TaSn₂S₂Se₄ (P3m1, trigonal), neutral vacant tantalum site, 36 atoms/cell by HSE06+D3(BJ) => DOS within ~0.4 eV of EF 0.157 states/eV per atom
WSSe (Pnma, orthorhombic), 2D form, 2-layer slab by r²SCAN+D3(BJ) => E_vac − E_VBM 5.28 eV
intermetallic ScTi₂Zn₆ (P6/mmm, hexagonal), (101̄0) slab, film 6.4 angstroms in thickness by r²SCAN+rVV10 => surface energy per unit area 1.97 J m-2
intermetallic La₄Ag₃Sn (I4/mmm, tetragonal), (100) slab, film 13.5 angstroms in thickness by vdW-DF3-opt2 => E_vac − EF 3.39 eV
sodium magnesium iridium oxide (Na₂MgIrO₄) (P2/m, monoclinic) by DFT-PBEsol => bulk elastic modulus 112 GPa
intermetallic YAgCuIn (F4̄3m, cubic) by PET-OMat-S (machine-learned potential) => volume per atom 19.9 A^3/atom
strontium silver telluride (SrAg₂Te₂) (P3̄m1, trigonal), neutral interstitial strontium, 45 atoms/cell by DFT-HSE06 => calculated widest band gap in the vicinity of the Fermi level 1.326 eV
ScSbSe₂Te (Cm, monoclinic), 2D form, 3-layer slab by HSE06+D3(BJ) => calculated energy band gap 0.00 eV
intermetallic Ag₈Cu (P3̄1m, trigonal), (0001) slab, film 20.8 angstroms in thickness by SevenNet-l3i5 (machine-learned potential) => surface energy per unit area 0.66 J m-2
lead sulfide (PbS₂) (Pa3̄, cubic) by DFT-HSE06 => volume per atom 27.8 A^3/atom
yttrium ruthenium fluoride (Y₂RuF₂) (I4/mmm, tetragonal), (100) slab, film 5.2 angstroms in thickness by PBEsol+DMFT => maximum long-time d-shell magnetic moment in the paramagnetic phase 0.284 μ_B, largest instantaneous d-electron local moment 1.418 μ_B, ratio of the quasiparticle effective mass to the band mass 1.255
ordered Hf₄Al₀.₅Ga₀.₅GeB₂ (Imm2, orthorhombic) by DFT-PBEsol => volume per atom 17.0 A^3/atom
yttrium scandium aluminum oxide (Y₄ScAlO₉) (P2₁/c, monoclinic) by DFT-HSE06 (remark: doubtful: it includes the strain energy of another functional's geometry) => ΔH_mix relative to Y₄Al₂O₉ (P21/c) and Y₄Sc₂O₉ (P21/c) 17.71 meV per atom
η-carbide-type Ti₃Cu₃O, silver-for-copper substitution (6-fold site), sublattice concentration 1/12 by DFT-PBEsol => ΔE_sub 0.59 eV
strontium nickel germanide (SrNiGe₂) (Cmmm, orthorhombic), (100) slab, film 8.3 angstroms in thickness by WC (remark: doubtful: the cells may differ in a second way, such as a distortion that only some of them made, so their differences needn't come from the stated change) => E_vac − EF 3.32 eV
lanthanum scandium oxide (La₃ScO₆) (Amm2, orthorhombic), neutral vacant lanthanum site (site 2 of 2), 30 atoms/cell by DFT-HSE06 (remark: doubtful) => total magnetic moment per cell 3 μ_B
NaSr₃Sb₂H (Immm, orthorhombic), (010) slab, film 12.2 angstroms in thickness by SevenNet-0 (machine-learned potential) => surface energy per unit area 0.44 J m-2
indium gallium nitride (In₆GaN₇) (R3̄, rhombohedral), oxygen-for-nitrogen substitution (next to 6 In), dopant: O, 7.14% by DFT-HSE06 => calculated widest band gap in the vicinity of the Fermi level 0.854 eV, calculated E_LUMO − E_HOMO 0.000 eV
uranium cobalt germanide (UCoGe) (Pnma, orthorhombic), (010) slab, film 4.3 angstroms in thickness by rVV10 (remark: doubtful: it includes the strain energy of another functional's geometry) => surface energy per unit area 1.48 J m-2
Mg2AuSn (P4/mmm), (110) surface, 6.9 Å film by MS-B86bl => E_vac − EF 4.02 eV
intermetallic Fe₄Co₃PtNi₂ (Amm2, orthorhombic) by DFT-PBEsol => volume per atom 11.2 A^3/atom
NbMoWPt₂Si₆ (Cm, monoclinic) by PET-OMAD-S (machine-learned potential) => heat of formation -0.41 eV per atom
VSnS4 (P21/c), (001) surface, 12.4 Å film by DFT-r2SCAN (remark: doubtful) => surface energy per unit area 0.22 J m-2
Nb₄Ru₄CN₃ (I4mm, tetragonal) by PET-OMat-S (machine-learned potential) => S-wave velocity of the polycrystalline material 3.867 km s⁻¹, θD from the mean sound velocity 555.9 K
silver copper bismuth fluoride (AgCu₂BiF₈) (I422, tetragonal) by DFT (LDA) => max. atomic spin moment ms 0.000 μ_B
lithium calcium arsenide (LiCaAs) (P4/nmm, tetragonal), (100) slab, film 10.5 angstroms in thickness by DFT (LDA) (remark: doubtful: the cell, or its vacuum, may be too small for this result) => E_vac − E_VBM 3.14 eV
tin titanium oxide (Sn₂TiO₄) (P4₂/mbc, tetragonal), tungsten-for-titanium substitution, sublattice concentration 1/4 by DFT-HSE06 => calculated E_LUMO − E_HOMO 0.000 eV, max. atomic spin moment ms 0.391 μ_B
titanium manganese antimonide (TiMnSb) (Pnma, orthorhombic), (010) slab, film 7.6 angstroms in thickness by DFT-r2SCAN (remark: doubtful) => surface energy per unit area 1.22 J m-2
intermetallic NbRhCo₄ (F4̄3m, cubic) by DFT-PBEsol => DOS within ~0.4 eV of EF 1.339 states/eV per atom, spin polarisation of the electronic states near the Fermi level -52.18 %, max. atomic spin moment ms 1.398 μ_B
intermetallic Co₂Pd₂Ni (I4mm, tetragonal), (110) slab, film 3.7 angstroms in thickness by EAM (force field) => surface energy per unit area 1.83 J m-2
AlB2-type TiB₂ (P6/mmm, hexagonal) by OFR2 => DOS within ~0.4 eV of EF 0.142 states/eV per atom
Ag₃TaSe₂Te₂ (Cmm2, orthorhombic), sulfur-for-tellurium substitution, sublattice concentration 1/8 by vdW-DF3-opt2 => calculated widest band gap in the vicinity of the Fermi level 1.295 eV, calculated E_LUMO − E_HOMO 1.295 eV